Computed values

| Formula | Case | Theory | Remark | Result |
|---|---|---|---|---|
| monoclinic (P21/c) Hf0.5Zr0.5O2 with La on 6.25% and Si on 3.12% of cation sites and compensating vacancies on 1.56% of O sites | cell and ions relaxed to zero stress, single Zr15Hf14La2SiO63 SQS cell | DFT (r2SCAN) | not checked against measurements | ε_∞ (mean) 4.58 |
| GaN | boron-fluorine pair (B_Ga–F_N), charge +2, Cs symmetry, local vibrational mode: the highest of 9 | HSE06 at r2SCAN's lattice | - | harmonic wavenumber 956 cm⁻¹ |
| SiO2-on-Si3N4 structure | Si atom (bonded to 3 O at 1.65 to 1.67 Å and 1 Si at 2.63 Å; 1.4 Å from the defect's centre; 1.8 Å into the amorphous SiO2 from the interface) at an O vacancy (charge 0; 2.7 Å into the amorphous SiO2 from the interface) in a stack | HSE06 ΔSCF | atoms' shifts narrowly missed their lab check; one small model of the interface; the frozen core made Si's shifts 12% too large in test molecules; includes this model's interface dipole | Si 2p binding energy shift relative to the average inside the defect-free amorphous Si3N4 1.18 eV |
| electron attachment to an isolated WF2(NH2) molecule with dissociation into neutral WF2 and the NH2⁻ anion | - | ωB97M-V//ωB97X-D3(BJ) | not checked against measurements; a ground state's spin is unsure | 0 K thermochemical limit for the reaction 3.06 eV |
| one Zr atom on free-standing pristine monolayer 1T-PtS2 | where it lands | r2SCAN+rVV10 | this method missed its lab check | vertical distance from the sheet midplane 1.46 Å |
| surface reaction cyclo[C(CHCH3)CHCHCHCHCH](ads) → cyclo[C(CHCH2)CHCHCHCHCH](ads) + H(ads) on Mo(110) | - | harmonic transition-state theory on optB88-vdW//rev-vdW-DF2 | the same calculation in rev-vdW-DF2 missed its lab check on barriers | log10(k_1/s⁻¹), forward step, T = 200 °C 9.9; log10(k_1/s⁻¹), forward step, T = 300 °C 10.5; log10(k_1/s⁻¹), forward step, T = 400 °C 10.8; log10(k_rev/s⁻¹) at 300 °C, per site at unit coverages 4.1 |
| adsorbed CHCCHC on Al-terminated θ-CuAl2(001) | - | optB88-vdW//rev-vdW-DF2 | the same calculation in rev-vdW-DF2 missed its lab check; the surface itself rearranges | formation energy referenced to gas-phase CH4 and H2 5.62 eV |
| OH- and NH-terminated β-Si3N4(0001) (6.0 OH/nm², 6.0 NH/nm²) | reaction O-H* + Hf(NMe2)4 → O-Hf(NMe2)3* + HNMe2 (Hf(NMe2)4 = tetrakis(dimethylamido)hafnium) at a full inhibitor layer of bis(dimethylamino)dimethylsilane (bound by SiMe2(NMe2)2 + H* → SiC4H12N* + C2H7N; 2.0 per nm²), less one molecule per cell,, surface cell area 1.50 nm² | optB88-vdW//r2SCAN+rVV10 | not checked against measurements; an unconfirmed saddle; the slab has a lower form | saddle-point energy relative to the isolated reactants -1.42 eV; ΔE‡ (from the adsorbed state) 0.02 eV; transition-state energy difference between the inhibited and uninhibited surfaces (inhibited − uninhibited, each at its best site) -0.28 eV |